3C-SiC [F-43m], Al on Si's site next to C on Si's site, 3C polytype, charge 0, spin 1/2, about Cs symmetry, nucleus: C with 1 C at 1.69 Å and 3 Si at 1.92 to 1.93 Å, 2.6 Å from the atom with the most spin | DFT-HSE06 | smallest-magnitude principal value of the ¹³C hyperfine tensor: 18.8 MHz | middle principal component of the carbon-13 HFC tensor (ordered by magnitude): 18.9 MHz | largest-magnitude principal component of the carbon-13 HFC tensor: 37.8 MHz | part of the ¹³C hyperfine constant a_iso due to core-electron spin polarization: -6.45 MHz